DFT results

Calculations on AgAlY (P-62m) (keeping the YCuAl lattice) with r2SCAN yield a density of states within about 0.2 eV of the Fermi energy of 0.408 states/eV per atom.
Calculations on Cr3N2 (R-3m) with PBEsol (remark: doubtful) yield a density of states within about 0.2 eV of the Fermi energy of 0.846 states/eV per atom, a near-E_F spin polarization of -9.43 %, a Voigt–Reuss–Hill shear modulus of 77.75 GPa, an E_Hill of 206.0 GPa, a second-order elastic constant C11 of 318.7 GPa and a second-order elastic constant C12 of 99.18 GPa.